formula	case	method	remark	log10 of the Ru(0001)/HfO<sub>2</sub> uptake rate ratio at 150 °C	log10 of the Ru(0001)/HfO<sub>2</sub> uptake rate ratio at 250 °C	log10 of the Ru(0001)/HfO<sub>2</sub> uptake rate ratio at 350 °C
pair of bare Ru(0001) and, as its reference, amorphous HfO<sub>2</sub> with 6.7 OH/nm²	initial uptake of HfCl4 with no inhibitor, gas-phase precursor at a pressure of 10 Pa	transition-state theory on optB88-vdW//r2SCAN+rVV10 (no better than guessing on published processes)	r2SCAN+rVV10 missed its lab check on sticking probabilities; first steps on ideal surfaces, not a film's selectivity; one patch of a glass that a learned potential made; this approach missed its lab check on selectivity; uptake on HfO2 may be too high; uptake on Ru(0001) may be too high	0.0	0.0	0.0